transition-state theory on HSE06-D3(BJ)//r2SCAN+rVV10 gives the reaction O-SiHMe(OEt)* + H2O → O-SiHMe(OH)* + EtOH (co-reactant's ligand exchange; following O-H* + SiHMe(OEt)2 → O-SiHMe(OEt)* + EtOH; the grafted Si is bonded to one O of the surface) on α-cristobalite SiO2(101) with 4.9 single silanols per nm² (1.63 nm² cell) (remark: r2SCAN+rVV10 missed its lab check on barriers; a higher saddle may lie on the way) a log10(k/s⁻¹) from the adsorbed state at 300 °C of 0.8 and a log10(k/s⁻¹) from the adsorbed state at 400 °C of 2.4.